Computed values

Compound & Functional & Chemical potential for surface clearing [eV] & Distance to the nearest phase boundary [eV] & Energy of segregation [eV] \\
\hline
Ge in Si(001) under +1% strain exposed to Sb at Δμ_Sb = −0.2 eV & LDA & -0.925 & 0.73 & -0.0535 \\